{"compound": "GaZn", "space_group": "C2/m, monoclinic", "method": "r²SCAN", "V/N [A^3/atom]": 16}
{"compound": "MnCrSrP2", "space_group": "I-4m2, tetragonal", "method": "r²SCAN", "magnetization M [μB per atom]": 0.0}
{"compound": "SnIr2LaP", "space_group": "P4/nmm, tetragonal", "method": "r²SCAN", "V/N [A^3/atom]": 19}
{"compound": "Mn9W2Sc", "space_group": "C2, monoclinic", "method": "r²SCAN", "remark": "metallic, and in good metals electrons carry most of the heat", "B/G ratio": 1.21, "longitudinal wave velocity [km/s]": 4.67, "speed of sound (transverse waves) [km/s]": 2.93, "average speed of sound [km/s]": 3.23, "θ_Debye [K]": 394, "minimum lattice thermal conductivity [W/(m·K)]": 0.99}
{"compound": "ZnGeTeO6", "space_group": "P312, trigonal", "method": "r²SCAN shifted to the HSE06 gap", "ordinary index no at 589 nm (E ⊥ c)": 1.98, "nc(589 nm)": 1.91}
{"compound": "Pd5BaSi2", "space_group": "Immm, orthorhombic", "method": "r²SCAN", "orbital-resolved DOS at EF for Ba 5d (eV⁻¹ per Ba atom)": 0.50, "orbital-resolved DOS at EF for Pd 4d (eV⁻¹ per Pd atom)": 0.23, "orbital-resolved DOS at EF for Si 3p (eV⁻¹ per Si atom)": 0.56}
{"compound": "Ni6OF11", "space_group": "P1, triclinic", "method": "r²SCAN+U", "density-of-states mass of conduction electrons [mₑ]": 18, "effective conduction band density of states (300 K) [per cm³]": 1.9e+21, "energy distance to the next-lowest conduction band with the same spin orientation [eV]": 2.75, "effective mass of holes [mₑ]": 12, "hole density-of-states effective mass [mₑ]": 8.5, "valence band effective density of states Nv at 300 K [per cm³]": 6.2e+20}
{"compound": "GaPt2La", "space_group": "P6_3/mmc, hexagonal", "method": "r²SCAN", "4s orbital population per Ga atom (occupied states)": 1.2, "Ga 4s-band center vs. EF (occupied states) [eV]": -7.25, "4p orbital population per Ga atom (occupied states)": 2.1, "Ga 4p-band center vs. EF (occupied states) [eV]": -3.64}
{"compound": "GaIrNi2", "space_group": "P4/mmm, tetragonal", "method": "r²SCAN", "worst-axis resistivity scaling figure of merit ρ0 × λ [×10⁻¹⁶ Ω m²]": 8.58, "spin polarization of the current [%]": 12}
{"compound": "CoLa3Ca", "space_group": "C2/m, monoclinic", "method": "r²SCAN", "shortest La–Co distance [Å]": 2.45, "shortest Ca–La distance [Å]": 3.87}
{"compound": "Ga4Cu2Sr3", "space_group": "C2/m, monoclinic", "method": "r²SCAN", "3d orbital population per Cu atom (occupied states)": 9.7, "Cu 3d-band center vs. EF (occupied states) [eV]": -3.16, "4s orbital population per Ga atom (occupied states)": 1.4, "Ga 4s-band center vs. EF (occupied states) [eV]": -6.06, "4p orbital population per Ga atom (occupied states)": 2.7, "Ga 4p-band center vs. EF (occupied states) [eV]": -1.95}
{"compound": "RhRb2Cl2F4", "space_group": "I4/mmm, tetragonal", "method": "r²SCAN shifted to the HSE06 gap", "ordinary index no at 589 nm (E ⊥ c)": 1.70, "nc(589 nm)": 1.89}
{"compound": "GaRu3Y3", "space_group": "Cmcm, orthorhombic", "method": "r²SCAN", "formation energy per atom [eV atom⁻¹]": -0.4}
{"compound": "La2InN3", "space_group": "C2/c", "method": "r²SCAN", "C46 [GPa]": -9.5}
{"compound": "AlMgLiH6", "space_group": "P321, trigonal", "method": "r²SCAN shifted to the HSE06 gap", "photon energy at which the direct absorption coefficient reaches 1 μm⁻¹ [eV]": 5.23, "calculated onset energy in excess of the band gap Eg [eV]": 0.69, "photon energy at which the direct absorption coefficient reaches 10 μm⁻¹ [eV]": 5.76, "α at 589 nm (direct transitions only) [per μm]": 0.00, "theoretical maximum power conversion efficiency of a 0.5 μm thick solar cell from direct absorption [%]": 0.0}
{"compound": "Pd17La2", "space_group": "R-3m, rhombohedral", "method": "r²SCAN", "volume-normalized absorption cross section of a small nanosphere in water (400–700 nm) [μm²/μm³]": 16, "volume-normalized absorption cross section of a small nanosphere in water (700–1350 nm) [μm²/μm³]": 4.6}
{"compound": "AgYSrS3", "space_group": "P2_1/m, monoclinic", "method": "r²SCAN", "shear modulus [GPa]": 29.9, "Young's modulus (Y) [GPa]": 76.1, "Poisson's ratio": 0.27, "mass density [g/cc]": 4.43, "hydrostatic bulk modulus [GPa]": 53.9, "universal anisotropy index (5G_V/GR + KV/KR − 6)": 0.47}
{"compound": "Bi2Y4AsP", "space_group": "P2/m, monoclinic", "method": "r²SCAN+rVV10", "plasma frequency ωp [eV]": 2.35, "vF,rms [×10⁵ m/s]": 6.37, "resistivity–mean free path product (ρλ) [×10⁻¹⁶ Ω m²]": 58.3, "minimum plasma energy ħω_p [eV]": 2.16, "max. plasma freq. [eV]": 2.50, "product of resistivity and electron mean free path along the most favourable axis [×10⁻¹⁶ Ω m²]": 52.2}
{"compound": "Co7Ge4", "space_group": "P-6m2, hexagonal", "method": "r²SCAN", "orbital-resolved DOS at EF for Co 3d (eV⁻¹ per Co atom)": 0.82, "orbital-resolved DOS at EF for Ge 4s (eV⁻¹ per Ge atom)": 0.027, "orbital-resolved DOS at EF for Ge 4p (eV⁻¹ per Ge atom)": 0.21}
{"compound": "TiSnSe4", "space_group": "P2/m", "method": "r²SCAN+rVV10", "interband ε2 at 0.5 eV": 3.1, "interband ε2 at 0.75 eV": 9.3, "interband ε2 at 1 eV": 12, "interband ε2 at 1.25 eV": 9.8, "interband ε2 at 1.5 eV": 8.3, "interband ε2 at 2 eV": 9.2}
{"compound": "FeCoPdPt", "space_group": "I-4m2", "method": "r²SCAN", "interband ε2 at 0.5 eV": 31, "interband ε2 at 0.75 eV": 18, "interband ε2 at 1 eV": 22, "interband ε2 at 1.25 eV": 31, "interband ε2 at 1.5 eV": 36, "interband ε2 at 2 eV": 32}
{"compound": "BiLa2Tl3S6", "space_group": "C2/m, monoclinic", "method": "r²SCAN+rVV10", "calculated Eg (direct) [eV]": 2.09, "calculated E_gap with SO coupling [eV]": 1.13}
{"compound": "Ca3Ag2InAl6", "space_group": "R-3m", "method": "r²SCAN", "hyperbolic spectral bandwidth Δ(ħω) [eV]": 0.00, "average interband ε₂ between 800 and 2500 nm": 41}
{"compound": "SnMg4Si", "space_group": "P4/mmm, tetragonal", "system": "tin-119 Mössbauer spectra", "method": "r²SCAN", "Sn Mössbauer shift δ (w.r.t. CaSnO3 or SnO2) [mm/s]": 1.70, "tin quadrupole splitting Δ [mm/s]": -0.29, "EFG tensor eigenvalue Vzz for Sn [×10²¹ V/m²]": 3.45, "asymmetry parameter of the electric field gradient at Sn": 0.00}